Crystal; Symmetry; Theory; Result
A-site-ordered perovskite DyCu₃Mn₄O₁₂; -; r2SCAN+U; highest NQR line (O) 1.32 MHz
NaSrCrH₆; #216; r2SCAN; highest NQR line (H) 0.035 MHz
Ti2FeGa; P4/mmm; r2SCAN; highest NQR line (Ga) 6.84 MHz
Cs2NaPCl6; Fm-3m; r2SCAN+rVV10; highest NQR line (Cl) 15.0 MHz
NaRa₄Bi₃O₁₂; #229; r2SCAN; highest NQR line (Bi) 97.3 MHz
Ra2LaPaO6; Fm-3m; r2SCAN; highest NQR line (O) 0.587 MHz
Fr2LiCeI6; Fm-3m; r2SCAN+U; highest NQR line (I) 64.3 MHz
double perovskite Ba₂ZnOsO₆; -; r2SCAN; highest NQR line (O) 1.32 MHz
Ba₂ZrIrO₆; #225; r2SCAN; highest NQR line (O) 1.40 MHz
La4Cd2TlIn; R-3m; r2SCAN; highest NQR line (In) 0.251 MHz
Ra₂EuTeO₆; #225; r2SCAN; highest NQR line (O) 1.75 MHz
elpasolite CLYC; #225; r2SCAN+rVV10; highest NQR line (Cl) 4.22 MHz
K₂ThTeO₆; #225; r2SCAN; highest NQR line (O) 1.96 MHz
CsLi₂ScI₆; #148; r2SCAN+rVV10; highest NQR line (I) 76.4 MHz
Fr₂AgAlCl₆; #225; r2SCAN+rVV10; highest NQR line (Cl) 13.8 MHz
K₂LiLuCl₆; #225; r2SCAN+rVV10; highest NQR line (Cl) 3.92 MHz
ScHf4TaGe4; P4/m; r2SCAN; highest NQR line (Ge) 5.46 MHz
filled skutterudite SrFe₄Sb₁₂; -; r2SCAN; highest NQR line (Sb) 67.3 MHz
Rb₂KIrO₆; #225; r2SCAN; highest NQR line (O) 0.588 MHz
ordered LiBa₀.₅Sr₀.₅H₃; #225; r2SCAN; highest NQR line (H) 0.0081 MHz
Fr₂KInCl₆; #225; r2SCAN+rVV10; highest NQR line (Cl) 10.3 MHz
elpasolite Cs2NaLaBr6; Fm-3m; r2SCAN+rVV10; highest NQR line (Br) 14.2 MHz
Rb2CuSbCl6; Fm-3m; r2SCAN+rVV10; highest NQR line (Cl) 13.4 MHz
MgCoRuO₆; #163; r2SCAN+U; highest NQR line (O) 0.394 MHz
Ba₂FeRhO₆; #225; r2SCAN+U; highest NQR line (O) 1.94 MHz
Ba2CaAuO6; Fm-3m; r2SCAN; highest NQR line (O) 2.47 MHz
Sr₂RuTaO₆; #225; r2SCAN; highest NQR line (O) 0.854 MHz
FrLiMgSe₂; #119; r2SCAN+rVV10; "highest NQR line (Mg) 1.11 MHz; field gradient Vzz (Se) 5.98 ×10²¹ V/m²; field gradient's asymmetry (Se) 0.74"
Fr2TlAuCl6; Fm-3m; r2SCAN+rVV10; highest NQR line (Cl) 19.0 MHz
Fr₂AcAgCl₆; #225; r2SCAN+rVV10; highest NQR line (Cl) 3.35 MHz
Y₂SnS₄; #227; r2SCAN+rVV10; highest NQR line (S) 3.48 MHz
Cs₂LiAlBr₆; #225; r2SCAN+rVV10; highest NQR line (Br) 102 MHz